Compound; Case; Theory; Remark; Electronic reaction energy ΔEr [eV]; ΔG_rxn (200 °C, each gas at 1 bar) [eV]; ΔG_rxn (300 °C, each gas at 1 bar) [eV]; ΔG_rxn (400 °C, each gas at 1 bar) [eV]
reaction NiCp(NO)(g) + 2/3 Si3H8(g) → NiSi2(s) + 1/3 CpH(g) + 2/3 C2H2(g) + HCN(g) + CO(g) + 3 H2(g); -; rev-vdW-DF2; this method missed its lab check, putting depositions too far uphill; 0.23; -2.78; -3.33; -3.89
the reaction Ru(acac)2(CO)2(g) + 8/3 SiH2I2(g) → RuSi(s) + SiI4(g) + 2 CH3CHO(g) + 4/3 CH3CCH(g) + 2/3 SiI2(g) + 4 CO(g) + 3 H2(g); acac: acetylacetonate; r2SCAN+rVV10//rev-vdW-DF2; this method missed its lab check, putting depositions too far uphill; 8.51; 1.85; 0.62; -0.60
the reaction MoCl4(g) + 4 Al(CH3)3(g) → Mo(s) + 4 Al(CH3)2Cl(g) + 2 C2H6(g); -; r2SCAN+rVV10//rev-vdW-DF2; this method missed its lab check, putting depositions too far uphill; -5.38; -5.45; -5.50; -5.54
the reaction TiBr4(g) + 4 SiH4(g) → TiSi2(s) + 2 SiBr2(g) + 8 H2(g); -; optB88-vdW//rev-vdW-DF2; this method missed its lab check, putting depositions too far uphill; 2.93; -0.15; -0.73; -1.32
reaction 2 Al(CH3)3(g) + 1/2 [CoCl2]2(g) + H2(g) → Co(s) + 2 Al(CH3)2Cl(g) + 2 CH4(g); -; rev-vdW-DF2; this method missed its lab check, putting depositions too far uphill; -4.45; -4.33; -4.34; -4.34
reaction Ru(s) + O2(g) → RuO2(s); -; rev-vdW-DF2; not checked against measurements; -3.52; -2.56; -2.37; -2.18
the reaction TiCl4(g) + 5/2 SiHCl3(g) + 3/2 H2(g) → TiSi(s) + 3/2 SiCl4(g) + 11/2 HCl(g); -; r2SCAN+rVV10//rev-vdW-DF2; this method missed its lab check, putting depositions too far uphill; 4.57; 3.43; 3.20; 2.97
reaction 3 Ir(CH2CHCH2)(CO)3(g) + SiH2Cl2(g) → Ir3Si(s) + 3/2 CH3CHCH2(g) + 3/2 CH2CCH2(g) + 9 CO(g) + 2 HCl(g); -; RPBE//rev-vdW-DF2; this method missed its lab check, putting depositions too far uphill; 6.47; -0.94; -2.34; -3.72